Task: estimate the r²SCAN+rVV10 result for the reaction HfCp(NMe2)3 → C11H22HfN3* + H* (by C-H scission; HfCp(NMe2)3 = (cyclopentadienyl)tris(dimethylamido)hafnium) at a full inhibitor layer of butylamine (bound by BuNH2 → C4H10N* + ½ H2; 2.5 per nm²), less one molecule per cell, on bare Ru(0001) (1.57 nm² cell) (remark: an unconfirmed saddle).
Answer: atoms-in-molecules (AIM) charge of the reacting Ru atom at the transition state 0.05 e, atoms-in-molecules (AIM) charge of the reacting C atom at the transition state -0.31 e and atoms-in-molecules (AIM) charge of the reacting H atom at the transition state -0.01 e